DFT results

tetragonal SrAgIn₂Sn(100) surface in No. 107, 6.9 Å thick film by PET-OMat-S (machine-learned potential) => γ_surf 0.49 J/m^2
trigonal La₃ZnIn₂(10-10) surface in No. 164, 14.1 Å thick film by PBEsol => γ_surf 0.94 J/m^2